First-principles data

Crystal & Symmetry & Case & Method & Remark & γ_surf [J/m²] \\
\hline
Ni2CoSi6 & P-3m1 & (10-10) surface, 6.6 Å thick & PBEsol & - & 1.88 \\
CoNiGe2Si2 & R-3m & (11-20) surface, 3.9 Å film & PBEsol & - & 1.42 \\
NiCoFe2 & P4/mmm & (110) surface, 5.4 Å thick & EAM (force field) & - & 1.76 \\
WC-type niobium nitride & P-6m2 & (11-20) surface, 14.8 Å thick & PBE & - & 2.84 \\
B2 ruthenium monosilicide & - & (110) surface, 6.2 Å thick & PET-OMAD-S (machine-learned potential) & - & 1.83 \\
CsGaS2-mC16 & C2/c & (001) surface, 8.3 Å film & PBEsol & doubtful: it includes the strain energy of another functional's geometry & 0.45 \\
ZnMgO2 & Pmc21 & (010) surface, 5.6 Å thick & LDA & doubtful: it includes the strain energy of another functional's geometry & 1.51 \\
2H-zinc sulfide & - & (10-10) surface, 10.0 Å thick & PBEsol & doubtful: it includes the strain energy of another functional's geometry & 0.47 \\
Zn3BeS3Se & P3m1 & (11-20) surface, 9.4 Å thick & PBEsol & - & 0.37 \\
InAlN2 & Pmn21 & (100) surface, 6.6 Å film & LDA & doubtful: it includes the strain energy of another functional's geometry & 1.75 \\
SnGeO4 & P21/c & (001) surface, 9.8 Å thick & PBEsol & - & 1.44 \\
IrTiO4 & Cmmm & (100) surface, 6.4 Å thick & vdW-DF-cx & - & 1.51 \\
MgPb & C2/m & (001) surface, 10.7 Å film & PBE & - & 0.37 \\
WGeSi & I4mm & (110) surface, 7.0 Å thick & r2SCAN+D3(BJ)-ATM & - & 2.36 \\
Sn4Ni3 & C2/m & (001) surface, 15.3 Å thick & LDA & doubtful: it includes the strain energy of another functional's geometry & 1.14 \\
VTaO5 & P21/m & (010) surface, 9.3 Å thick & PBE+U & doubtful: it includes the strain energy of another functional's geometry & 0.69 \\
WC-type molybdenum mononitride & P-6m2 & (11-20) surface, 8.5 Å thick & PBE & - & 1.83 \\
SnAuLu & F-43m & (110) surface, 4.7 Å thick & PBE & - & 1.06 \\
TiZrGe2 & P-6m2 & (11-20) surface, 7.9 Å thick & LDA & doubtful: it includes the strain energy of another functional's geometry & 2.08 \\
CuAl & R-3m & (11-20) surface, 7.0 Å thick & EAM (force field) & - & 1.43 \\
tantalum hemicarbide & Pbcn & (001) surface, 10.7 Å thick & PBEsol & - & 3.89 \\
Rh3Al & P63/mmc & (0001) surface, 6.5 Å film & PBEsol & - & 2.15 \\
hafnium nitride & P63/mmc & (10-10) surface, 10.8 Å thick & PBE & doubtful: it includes the strain energy of another functional's geometry & 2.04 \\
PtPdF6 & R-3 & (11-20) surface, 7.9 Å thick & PET-MAD-S 1.6 (machine-learned potential) & - & 0.71 \\